Calculations on the etch step (*Si)3SiBr + HF(g) → (*Si)2SiBrF + *SiH (HF breaking the Si-Si back bond) on Si(111), with one H on each top Si atom (1.15 nm² cell) with transition-state theory on rev-vdW-DF2//r2SCAN+rVV10 (remark: r2SCAN+rVV10 missed its lab check on barriers; other bonds change too) yield a log10 of the rate of crossing the barrier in s⁻¹ (from the gas at 1 Torr, per free site, 25 °C) of -24.8, a log10 of the rate of crossing the barrier in s⁻¹ (from the gas at 1 Torr, per free site, 250 °C) of -13.0, a log10 of the rate of crossing the barrier in s⁻¹ (from the gas at 1 Torr, per free site, 600 °C) of -6.6, a log10 of the rate constant of crossing the barrier in s⁻¹ (from the adsorbed state, 25 °C) of -18.9 and a log10 of the rate constant of crossing the barrier in s⁻¹ (from the adsorbed state, 250 °C) of -5.9.

Calculations on the reaction O-H* + Si2H6 → O-SiH3* + SiH4 (first ligand exchange) on α-cristobalite SiO2(101) with 4.9 single silanols per nm² (1.63 nm² cell) with transition-state theory on ωB97M-V//r2SCAN+rVV10 with a CCSD(T) cluster correction (remark: r2SCAN+rVV10 missed its lab check on barriers; a lower path may exist) yield a log10 of the rate of crossing the barrier in s⁻¹ (from the gas at 1 Torr, per free site, 100 °C) of -19.4, a log10 of the rate of crossing the barrier in s⁻¹ (from the gas at 1 Torr, per free site, 200 °C) of -15.0, a log10 of the rate of crossing the barrier in s⁻¹ (from the gas at 1 Torr, per free site, 300 °C) of -12.1, a log10 of the rate of crossing the barrier in s⁻¹ (from the gas at 1 Torr, per free site, 400 °C) of -10.0, a log10 of the rate constant of crossing the barrier in s⁻¹ (from the adsorbed state, 100 °C) of -13.8 and a log10 of the rate constant of crossing the barrier in s⁻¹ (from the adsorbed state, 200 °C) of -8.5.

With transition-state theory on rev-vdW-DF2//r2SCAN+rVV10, we obtain for the reaction Si2H6(g) + H* → SiH3* + SiH4(g) (exchange with a surface group; the molecule's Si atom gives one of its own H atoms to the leaving group, and takes the surface's) at a surface Ge atom next to Si on H-covered Si(001)-2×1 (2.36 nm² cell) (remark: not checked against measurements; a higher saddle may lie on the way) a log10 of the rate of crossing the barrier in s⁻¹ (from the gas at 1 Torr, per free site, 400 °C) of -8.0, a log10 of the rate of crossing the barrier in s⁻¹ (from the gas at 1 Torr, per free site, 600 °C) of -5.4, a log10 of the rate of crossing the barrier in s⁻¹ (from the gas at 1 Torr, per free site, 800 °C) of -3.7, a log10 of the rate of crossing the barrier in s⁻¹ (from the gas at 1 Torr, per free site, 1000 °C) of -2.6, a log10 of the rate constant of crossing the barrier in s⁻¹ (from the adsorbed state, 400 °C) of 0.3 and a log10 of the rate constant of crossing the barrier in s⁻¹ (from the adsorbed state, 600 °C) of 3.2.

Calculations on the etch step (*Ge)2(*GeH)GeH + HBr(g) → (*Ge)2(*GeH)GeBr + H2(g) (HBr replacing H) on H-terminated Ge(100)-(2×1) (one H per dimer atom) (simulation box with 1.28 nm² in-plane area) with transition-state theory on rev-vdW-DF2//r2SCAN+rVV10 (remark: r2SCAN+rVV10 missed its lab check on barriers; a lower path may exist) yield a log10 of the rate of crossing the barrier in s⁻¹ (from the gas at 1 Torr, per free site, 25 °C) of -8.9, a log10 of the rate of crossing the barrier in s⁻¹ (from the gas at 1 Torr, per free site, 250 °C) of -3.6, a log10 of the rate of crossing the barrier in s⁻¹ (from the gas at 1 Torr, per free site, 600 °C) of -0.6, a log10 of the rate constant of crossing the barrier in s⁻¹ (from the adsorbed state, 25 °C) of -2.5 and a log10 of the rate constant of crossing the barrier in s⁻¹ (from the adsorbed state, 250 °C) of 4.0.